First-principles data

According to r²SCAN, C on Al's site next to Ga on Al's site in α-Al2O3 [R-3c] (charge +2, C1 symmetry, local vibrational mode: the 2nd highest of 3) (remark: its lab check passed, but had no case like this; a nearby empty level may soften the modes too much) has a mode frequency (harmonic) of 1383 1/cm and a harmonic frequency with ¹³C substituted for ¹²C at the defect C atom of 1343 1/cm.
At the ωB97X-D3(BJ) level, the reactant complex of the gas-phase reaction MoO2(acac)2 + SiH3NHSiH3 → MoO2(N(SiH3)2)(acac) + Hacac (singlet; second reactant: a molecular model of an imide bridge; surface modeled: silicon nitride; Hacac: acetylacetone (enol), acac: acetylacetonate) shows a H–O separation for the bond created by the reaction of 2.04 angstrom and a Mayer bond order for the hydrogen–oxygen bond established in the course of the reaction of 0.00.
According to r²SCAN, a Zn atom (bonded to 4 O; 2.84 Å from the defect) at an O vacancy (charge +2; the missing O was bonded to 2 In and 2 Zn; nearest metals In at 2.3 Å, In at 2.5 Å, Zn at 2.5 Å, Zn at 2.7 Å and Zn at 2.8 Å) in amorphous indium gallium zinc oxide with an atomic ratio of In:Ga:Zn = 5:1:3 (remark: not checked against measurements; a learned potential made the glass; includes a lasting rearrangement of the glass; without the cell's charged background, about 0.2 eV higher per unit of positive charge; with the core hole its sign may differ) has a Zn 1s BE shift (initial state only) vs. mean Zn BE of the defect-free film of 0.34 eV and a change in the atom's initial-state Zn 1s binding energy on introducing the defect of 0.47 eV.
At the rev-vdW-DF2 level, CH2CH2OH on F-precovered Ru(0001) (11.8 F/nm²) (1.02 nm² of surface per periodic cell) shows a closest C(ads)–Ru(surf) contact of 2.15 angstrom, a closest O(ads)–Ru(surf) contact of 2.08 angstrom, an intramolecular C–H bond length of the adsorbed species of 1.10 angstrom, a C-C bond length of the adsorbed species of 1.51 angstrom, an intramolecular C–O bond length of the adsorbed species of 1.46 angstrom and an intramolecular O–H bond length of the adsorbed species of 1.00 angstrom.
At the TASK level, C on Si's site near the interface of SiO2 on the polar faces of 4H-SiC (model 3) (5.8 Å into the 4H-SiC from interface 1, the Si face, (0001), of 4H-SiC against SiO2, at a site bonded to 4 C) (remark: one site in one model; shallow levels aren't counted) shows an equilibrium defect charge for any Fermi-level position in the band gap of 4H-SiC of 0.00 e.
According to HSE06, La on Zr's site next to a vacancy of O in HfZrO4 [Pc] (on the O site with 1 Hf + 2 Zr neighbours at a mean 2.11 Å, net spin 1 μB at charge 0 and 0 μB at charge -1) (remark: the host also self-traps holes; such values missed their lab check) has a FWHM at 0 K of the luminescence from hole capture by a centre of charge -1 of 0.48 eV.
According to optB86b-vdW on r²SCAN geometries, a substitutional Li impurity at the Ta site in tantalum mononitride (TaN) [#189] (most stable of the symmetry-inequivalent sites, chemical-potential limits from the pure elements or the onset of spontaneous vacancies, other compounds neglected) (remark: not checked against measurements; may not be converged with the cell's size) has a dissolution energy of Li from bulk Li (Ta-rich) of 0.66 eV and a dissolution energy of Li from bulk Li (N-rich) of -2.02 eV.
At the rev-vdW-DF2 level, the band of the O-H stretch of weakly hydrogen-bonded OH bonded to Si (the higher in wavenumber of 2 such; 2 modes per cell) at the reacting site before the step Hf-O-H* + ZrCl4 → Hf-O-ZrCl3* + HCl (earlier: HfCl4 binds at O-H and loses Cl as HCl, then H2O replaces the grafted group's Cl with OH, releasing HCl (three times)) on α-cristobalite SiO2(101) with 4.9 single silanols per nm² (1.6 nm² cell) shows a ⟨d⟩ of the stretching bonds of 0.976 angstrom.
At the PBEsol ΔSCF on r²SCAN+rVV10 geometries level, an N atom (bonded to H and 2 C, and to Hf of the surface) of intact adsorbed HNMe2 on hydroxylated monoclinic HfO2(001), with 7.6 bridging OH per nm² (coverage 0.95 per nm²) (remark: its lab check passed, but had no case like this) shows a N 1s core-level binding energy (CLBE, from the surface's pre-adsorption vacuum level, aligned to one measured peak) of 404.96 eV.
At the r²SCAN+rVV10 level, the reaction Ta-O + HBr → Ta-Br + H-O of one molecule with one Ta-O bond in amorphous phase of Ta2O5 (single reaction site picked for a low TS: breaking bond 1.89 Å, first shell of attacked Ta 5 O, first shell of leaving O 2 Ta, angle at leaving atom 160°) (remark: this method missed its lab check on reaction energies; a learned potential made the glass; the search is unsure in glasses with a metal; the molecule splits at another bond first; the attacked bond doesn't fully break) shows an energy of the product minus that of the free molecule plus the empty glass of 0.16 eV.
At the r²SCAN level, the bcc W Σ9 (221)[1-10] symmetrical tilt grain boundary containing B (W-site substitution, solute areal density 1.11 nm⁻²) shows a shortest B-W contact of 2.26 angstrom, a net Bader charge of the B solute atom of -1.02 e and an extra boundary-normal displacement of the grains compared with the clean boundary (positive = expansion) of -0.10 angstrom.
According to r²SCAN, a Ga–H defect pair (Ga_Ti–H_i) in rutile titania (charge state 0) (remark: such values missed their lab check) has an oxygen 1s initial-state core-level shift (CLS) in binding energy with respect to the pristine crystal, for the one atom with the lower value among 2 inequivalent types 3.0 Å from the center of the defect of -0.09 eV, an initial-state O 1s core-level binding energy shift relative to the pristine crystal for an atom 3.0 Å from the defect center (higher value of 2 inequivalent site types at that distance) of 0.01 eV, an initial-state shift in O 1s core-electron binding energy (ΔCEBE) from its perfect-crystal value, for a single atom 3.5 Å from the defect center of -0.05 eV, an initial-state shift in O 1s core-electron binding energy (ΔCEBE) from its perfect-crystal value, for a single atom 4.3 Å from the defect center of 0.18 eV and an initial-state shift in O 1s core-electron binding energy (ΔCEBE) from its perfect-crystal value, for a single atom 4.7 Å from the defect center of 0.12 eV.
According to B3LYP-D4/C-PCM, Si-Si cleavage by OH⁻(aq) in silicon modeled as the SiH3-SiH3 cluster (2 additional explicit water molecules, 1 M etchant, associative mechanism) (remark: this method missed its lab check) has a Gibbs free energy at 25 °C of the upper point relative to the lower point (points taken from the ωB97M-V barrier) of 45.9 kJ mol⁻¹.
According to RPBE on r²SCAN geometries, Au migration by the vacancy mechanism in Ni3Si [Pm-3m] (on Ni's site, paired with a vacancy of Ni, rich limits set by the pure elements or spontaneous vacancies, ignoring other compounds) (remark: the same calculation in r2SCAN missed its lab check; an upper bound; diffusion in real samples may be far faster) has a Ni-rich activation energy for diffusion via equilibrium vacancies of 2.20 eV and a Si-rich activation energy for diffusion via equilibrium vacancies of 1.63 eV.
According to r²SCAN+rVV10, SiMe3(NHSiMe3) adsorbed on fluorinated bixbyite Y2O3(111), with 3.1 bridging F per nm² (0.52 intact molecules per nm²) has a distortion energy of the surface on adsorption of 0.12 eV, a deformation energy of the adsorbate of 0.34 eV, an interaction energy of adsorbate and substrate frozen in their adsorbed geometries of -1.63 eV and a nonlocal dispersion component of E_ads of -0.63 eV.
At the RPBE on r²SCAN+rVV10 geometries level, one Sr atom on free-standing pristine monolayer 1T-SnS2 (remark: not checked against measurements; at its deepest site an atom of Sn is displaced; a lower state that displaces an atom of the sheet isn't counted) shows a ΔE‡ for passage through the sheet from the most stable site of 1.86 eV.
At the HSE06 level, Nb on W's site beside C on S's site in free-standing monolayer 2H-WS2 (remark: not checked against measurements) shows a formation energy when neutral (from bcc Nb, graphite, bcc W and α-S) of 3.40 eV.
At the harmonic transition-state theory on rev-vdW-DF2 level, MoO2I2(ads) → MoO2I(ads) + I(ads) on Mo(110) at a H precoverage of 10.7 nm⁻² (1.12 nm² of surface per periodic cell) (remark: this method missed its lab check on clean surfaces' barriers; may be too fast, as any rise to the separated fragments isn't counted) shows a log10 γ (reaction probability per gas-phase collision with the surface, no blocking by the layer, 300 °C) of 0.0.
At the binary-encounter-Bethe (BEB) theory on G0W0 levels//ωB97X-D3(BJ) level, gaseous Mo(CO)2(NO) (name: dicarbonyl(nitrosyl)molybdenum) (remark: not checked against measurements) shows a Maxwellian electron-impact ionization rate coefficient at Te = 2 eV of 1e-15 m³/s, a Maxwellian electron-impact ionization rate coefficient at Te = 3 eV of 5.6e-15 m³/s, a Maxwellian electron-impact ionization rate coefficient at Te = 5 eV of 2.7e-14 m³/s and a Maxwellian electron-impact ionization rate coefficient at Te = 10 eV of 1.2e-13 m³/s.
At the PBEsol on HSE06 geometries level, S on O's site next to S on O's site in β-Ga2O3 [C2/m] (charge +1, spin 1/2, on the O site with 3 Ga at a mean 1.91 Å and the O site with 3 Ga at a mean 1.91 Å, about Ci symmetry, nucleus: Ga with 5 O at 1.91 to 2.12 Å and 1 S at 2.31 Å, 2.31 Å from the atom with the most spin, mean of 2 alike) (remark: this charge is never the stable one; the isotropic part lacks core polarization) shows an isotropic hf interaction constant a of ⁶⁹Ga of -28.0 MHz and a Ga-69 dipolar hyperfine constant A_dip (A∥ = A_iso + 2A_dip) of 0.76 MHz.
According to RPBE, Ag4/Rh(111) (lowest-energy structure found, unreacted with the surface) (remark: the same calculation in r2SCAN+rVV10 missed its lab check) has an energy gain per atom on clustering of isolated adatoms (positive if clustering is favorable) of 0.11 eV, a detachment energy of one atom to an isolated adatom of 0.15 eV, an energy per atom relative to the bulk metal of -0.06 eV, a cohesive energy per atom of the adsorbed cluster, including its bonding to the surface, vs. free atoms (positive = bound) of 2.07 eV and a fragmentation energy, N → 2 + 2 atoms, both fragments adsorbed of 0.24 eV.
At the r²SCAN level, lithium fluoride (LiF) [#225] ((110)[1-10] shear loading, all other σij = 0) shows an energy increase ΔE relative to the unsheared crystal at 1.4% shear strain of 0.2 meV atom⁻¹, an energy increase ΔE relative to the unsheared crystal at 3.5% shear strain of 1.4 meV atom⁻¹, an energy increase ΔE relative to the unsheared crystal at 7% shear strain of 5.7 meV atom⁻¹ and an energy increase ΔE relative to the unsheared crystal at 10.5% shear strain of 12.4 meV atom⁻¹.
According to r²SCAN on HSE06 geometries, a substitutional Mo impurity at the Si site in 4H-silicon carbide (4H polytype, charge -1, spin 3/2, on the quasi-cubic site of Si, about Cs symmetry, nucleus: Mo with 4 C at 2.05 to 2.09 Å, part of the defect and with the most spin) (remark: not checked against measurements) has a ⁹⁵Mo quadrupolar coupling constant CQ of 6.83 MHz.
At the r²SCAN-D4/SMD//B3LYP-D4 level, the aqueous cleavage of the Si-O bond of SiF3-OTi(OH)3 (a cluster model of a silicate of Ti) by H3PO4 (3 further explicit waters, etchant at 1 mol/L, associative path) (remark: this method missed its lab check; the vibrations don't confirm a saddle; includes the metal's uptake of water; the metal may hold too few waters; forms with a further bridge, which can be much lower, were left out) shows a ΔG(separated reactants → Si-O cleavage TS3) at 25 °C of 29.8 kJ mol⁻¹.
According to transition-state theory with Eckart tunneling on ωB97M-V//ωB97X-D3(BJ), the gas-phase proton-transfer ligand exchange between WO2Cl2 and CH3CH(CH3)OH forming WO2(CH3CH(CH3)O)Cl + HCl (remark: this method missed its lab check on rates) has a decadic logarithm of the fraction of reactive collisions in the infinite-pressure limit at 100 °C of -7.5, a decadic logarithm of the fraction of reactive collisions in the infinite-pressure limit at 200 °C of -7.3, a decadic logarithm of the fraction of reactive collisions in the infinite-pressure limit at 300 °C of -7.1 and a decadic logarithm of the fraction of reactive collisions in the infinite-pressure limit at 400 °C of -7.0.
At the r²SCAN+rVV10 level, the band of the Si-Cl stretch of Cl bonded to Si (2 modes per cell) at the reacting site after the step SiH2Cl2(g) → SiH2Cl* + Cl* (at two neighbouring top atoms (bare Si and bare Si)) on otherwise H-terminated Si(111) (cell covering 1.2 square nanometres) (remark: the product may have lower forms) shows a harmonic freq. (intensity-weighted avg.) of 538 1/cm and a ν̃_harm with H replaced by ²H of 525 1/cm.
At the HSE06 on r²SCAN geometries level, an O atom (of a hydroxyl; neighbours Ga at 1.87 Å (which has 4 O), Zn at 2.00 Å (4 O); H at 0.966 Å; 0.97 Å from the defect) at interstitial H (charge +1; as a hydroxyl; nearest metals Ga at 2.4 Å, Zn at 2.6 Å, Ga at 3.2 Å, Zn at 3.4 Å and Zn at 3.6 Å) in amorphous GaZnO_x (Ga/Zn = 1/1) (remark: such values missed their lab check; a learned potential made the glass; includes a lasting rearrangement of the glass; the sign means little, as η is near 1) shows a C_Q(¹⁷O) of 7.19 MHz and an asymmetry parameter of the nuclear quadrupole interaction of 0.88.
At the r²SCAN ΔSCF on r²SCAN+rVV10 geometries level, a surface Ga atom (bonded to 3 N, and to Cl of the adsorbate; 0.1 Å below the adsorbate-free surface's top heavy atom; Ga-N 1.88 to 1.97 Å, Ga-adsorbate Cl 2.52 Å) beside intact adsorbed Si2Cl6 on pristine GaN (10-10) facet (adsorbate coverage of 1.01 per nm²) (remark: its lab check passed, but had no case like this; partly dissociated, with a bond stretched by over 18%; at best metastable, as a reacted form is lower) shows a binding energy offset of the gallium 2p3/2 photoemission peak from the substrate's own peak of 1.42 eV, a Ga 2p3/2 initial-state shift vs. the substrate line of 1.39 eV and a core-hole screening contribution to the Ga 2p3/2 BE shift relative to the substrate signal of 0.03 eV.
According to harmonic transition-state theory on optB88-vdW//rev-vdW-DF2, the reaction H2* + F* → HF* + H* on Al/Ru-terminated RuAl(110) (remark: the same calculation in rev-vdW-DF2 missed its lab check on barriers; DFT didn't follow the whole path; the saddle is mainly another motion than the bond's breaking) has a log10 of the forward rate coefficient in s⁻¹ per surface site at 200 °C, for unit coverages of the reactants of 1.2, a log10 of the forward rate coefficient in s⁻¹ per surface site at 300 °C, for unit coverages of the reactants of 3.3, a log10 of the forward rate coefficient in s⁻¹ per surface site at 400 °C, for unit coverages of the reactants of 4.7 and a log10 of the reverse rate constant in s⁻¹ at 300 °C, per site at unit coverages of 10.1.
According to DD-r²SCAN + one-dimensional multiphonon theory with HSE06 coupling, a vacant La site in rhombohedral lanthanum aluminum oxide (total magnetic moment 4 μB for q = +1 and 3 μB for q = 0) (remark: the spin is unsure; a real capture probably passes through an excited state; the carrier changes its orbital on the way; from an extrapolated curve; such values missed their lab check badly, and real capture can be far faster) has a direct multiphonon-emission cross section for valence-band hole capture at 300 K, q = 0 of 1.9e-15 cm².
According to r²SCAN, migration of the Au interstitial in B1 magnesia (path: the lowest for long-range travel, charge -1) (remark: a rival form or path lies close; not checked against measurements) has a migration volume (positive if pressure raises the barrier) of 1.3 Å^3, a lowest slope of migration energy vs. tensile biaxial strain in the (001) plane among hop orientations of -308 meV/%, a dE_m/dε for in-plane biaxial strain, (001) plane (ε > 0 in tension, max. over orientations) of 156 meV/%, a smallest signed change in migration barrier per unit tensile strain over all orientations, uniaxial stress along [110] of -189 meV/% and an upper limit over orientations of the slope of hopping barrier versus tensile strain, uniaxial loading along [110] of 79 meV/%.
At the DD-RSH-CAM level, Sn on Ba's site in rhombohedral BaTiO3 [R3m] (remark: a further charge may be stable) shows a maximum stable charge state, q_max of 2 e and a minimum stable charge q_min of 0.00 e.